tantalum(V) oxide (Pmmn, no. 59), (001) in-plane biaxial strain of +1%, no out-of-plane cell relaxation
functional: DFT (PBE)
E_strain: 4.236 meV/atom
average in-plane stress (σxx + σyy)/2 (tensile > 0): 5.086 GPa

WSiGe (P3₂12, no. 153), uniaxially strained by -1.5% along [0001]
functional: MACE-MPA-0 (machine-learned potential)
E_strain: 2.950 meV/atom
longitudinal stress in uniaxial tension (+) or compression (−): -4.500 GPa

GaAl₃As₄ (P-43m, no. 215), (111) biaxial strain, ε = -0.75%
functional: MACE-MPA-0 (machine-learned potential)
E_strain: 1.339 meV/atom
average in-plane stress (σxx + σyy)/2 (tensile > 0): -1.228 GPa

wurtzite zinc(II) sulfide, (0001) biaxial strain, ε = -1%
functional: SCAN
E_strain: 2.485 meV/atom
average in-plane stress (σxx + σyy)/2 (tensile > 0): -1.734 GPa

CoFeCeGe₂ (I-4m2, no. 119), (001) biaxial strain, ε = -1%
functional: PET-OMat-S (machine-learned potential)
E_strain: 2.229 meV/atom
average in-plane stress (σxx + σyy)/2 (tensile > 0): -2.168 GPa

Sb₂SeTe₂, freestanding sheet, +1.6% in-plane biaxial strain
functional: DFT-LDA
E_strain: 3.943 meV/atom
mean normal membrane stress (tension positive): 1.313 N/m

GaBP₂ (P3m1, no. 156), (0001) biaxial strain, ε = +1%
functional: PW91
E_strain: 2.274 meV/atom
average in-plane stress (σxx + σyy)/2 (tensile > 0): 2.261 GPa

WMoN2 (P63/mmc), +1.5% biaxial strain in the (0001) plane
functional: r2SCAN meta-GGA
remark: doubtful
E_strain: 10.07 meV/atom

AlGaP₂ (R3m, no. 160), (0001) in-plane biaxial strain of +4.5%, no out-of-plane cell relaxation
functional: PW91
E_strain: 48.37 meV/atom
average in-plane stress (σxx + σyy)/2 (tensile > 0): 7.424 GPa

PtSr₂O₂S₂ (Imm2, no. 44), uniaxially strained by -0.5% along [001]
functional: DFT (PBE)
E_strain: 0.275 meV/atom
longitudinal stress in uniaxial tension (+) or compression (−): -0.778 GPa

gray antimony (Sb), uniaxially strained by -2.25% along [1-100]
functional: r2SCAN meta-GGA
E_strain: 3.342 meV/atom
longitudinal stress in uniaxial tension (+) or compression (−): -1.421 GPa

MoWS₄, freestanding sheet, +1% in-plane uniaxial strain perpendicular to the shortest lattice vector
functional: DFT (PBEsol)
E_strain: 1.150 meV/atom
in-plane uniaxial stress (+ tensile, − compressive): 1.346 N/m

HfTi₂CN₂ (P3m1, no. 156), (0001) biaxial strain, ε = +1.2%
functional: PET-OMat-S (machine-learned potential)
E_strain: 4.646 meV/atom
average in-plane stress (σxx + σyy)/2 (tensile > 0): 5.883 GPa

RbFeCl3 (P63/mmc), -1% biaxial strain in the (0001) plane
functional: MACE-MPA-0 (machine-learned potential)
E_strain: 0.651 meV/atom
average in-plane stress (σxx + σyy)/2 (tensile > 0): -0.411 GPa

Cd₃MgTe₄ (P3m1, no. 156), uniaxially strained by +2% along [11-20]
functional: PBE+D3
E_strain: 1.651 meV/atom
longitudinal stress in uniaxial tension (+) or compression (−): 0.606 GPa

silver aluminium telluride (P-3m1, no. 164), (0001) biaxial strain, ε = +3%
functional: PET-OMat-S (machine-learned potential)
E_strain: 9.939 meV/atom
average in-plane stress (σxx + σyy)/2 (tensile > 0): 2.107 GPa